Simulation summary

crystal  symmetry  case  theory  result  experiment
Ag2TaPO6  P-1  -  r²SCAN  hole effective mass (harmonic mean over directions) 2.701 m_0; highest phonon frequency at q = 0 for the cell used in the calculation 1092 cm⁻¹  -
Zn2GeSiSbAs3  P1  -  r²SCAN  formation energy per atom -0.18 eV/atom  -
YAgS2  P-3m1  on the lattice of YAgSe2  r²SCAN  ⟨d_NN⟩ 2.851 Å; avg. NN distance at the S site (6 neighbors) 2.891 Å  -
Hf3ZrSe8  C2/m  -  r²SCAN  volume 25.4 Å³ per atom  -
LaPd4Al3  R-3m  -  LDA  volume 16.9 Å³ per atom  -
beta-WB  Cmcm  -  optB88-vdW  minimum optical phonon frequency ω_min at the Γ point (imaginary modes negative) 139.9 cm⁻¹  -
AgCuGa2Te3S  Cm  +1.5% biaxial strain in the (001) plane  r²SCAN  E(ε) − E(0) 2.319 meV atom⁻¹; average in-plane stress (tensile positive) 0.919 GPa  -
Mg3TaN3  Cmcm  +1% biaxial strain in the (100) plane  r²SCAN  volume 13.2 Å³ per atom  -
Zn2Ag2Al  I4/mmm  -  GGA-PBEsol  B_0 102 GPa  -
KGaTe2  I4/mcm  -  GGA-PBEsol  volume 30.9 Å³ per atom  -
chalcopyrite CdGeAs2  -  -  r²SCAN  volume 25.3 Å³ per atom  -
Y3PdHg2  P-3m1  -  GGA-PBEsol  minimum optical phonon frequency ω_min at the Γ point (imaginary modes negative) 29.25 cm⁻¹  -
cubic perovskite BaZrO3  -  +1% uniaxial strain along [001]  GGA-PBEsol  minimum optical phonon frequency ω_min at the Γ point (imaginary modes negative) 74.68 cm⁻¹; mean electronic dielectric constant ε_∞ 4.935; orientationally averaged refractive index in the long-wavelength limit 2.221; double refraction (n_e − n_o) -0.005  unstrained BaZrO3 (Pm-3m): electronic permittivity 4
ScInSb2S6  R3m  +1.5% biaxial strain in the (0001) plane  r²SCAN  calculated energy band gap 0.89 eV  -
NaAg3HfS4  P-43m  +1.12% shear strain between [001] and [110]  r²SCAN  minimum optical phonon frequency ω_min at the Γ point (imaginary modes negative) 35.14 cm⁻¹; mean electronic dielectric constant ε_∞ 4.636; orientationally averaged refractive index in the long-wavelength limit 2.153  -
RhZnCu4  F-43m  -  MS-B86bl  formation energy per atom 0.05 eV/atom  -